At the ωB97X-D3(BJ) level, the reaction of ReF6 with HCl to form ReClF5 and HF in the gas phase shows a Re-Cl distance (new bond in the first product) of 2.24 Å, a Re-Cl Mayer bond order (new bond in the first product) of 1.22, a Hirshfeld charge on the Re in the first product of 0.84 e, a H-F distance (new bond in the second product) of 0.93 Å and a H-F Mayer bond order (new bond in the second product) of 0.97.